Simulation summary

RPBE//rev-vdW-DF2 run on ALD surface step N2H4* + Br* → NH2NH* + HBr* on Mo(110) with 5.3 nm⁻² of preadsorbed Br, 1.12 nm² of surface per periodic cell (remark: the layer rearranges into a higher form than its reference, and a lower one may exist) finished: reverse activation barrier from the separately adsorbed products = 0.75 eV
r2SCAN+rVV10//rev-vdW-DF2 run on the reaction chd* → cyclo[CH2CHCHCHCHCH]* + H* on Ru(0001) precovered with 9.8 O per nm², 1.02 nm² cell, chd: 1,3-cyclohexadiene (remark: the same calculation in rev-vdW-DF2 missed its lab check on clean surfaces' barriers; an adsorbed state may be short-lived) finished: reverse activation barrier from the separately adsorbed products = 0.64 eV
RPBE//rev-vdW-DF2 run on dissociation of adsorbed O3 into adsorbed O2 and O on Cl-precovered Rh(111) (6.0 Cl atoms per nm²), 1.01 nm² of surface per periodic cell (remark: the saddle has no imaginary mode on a rigid slab; the saddle is mainly another motion than the bond's breaking) finished: reverse activation barrier from the separately adsorbed products = 2.11 eV, energy of the transition state relative to the gas-phase reactant = -1.04 eV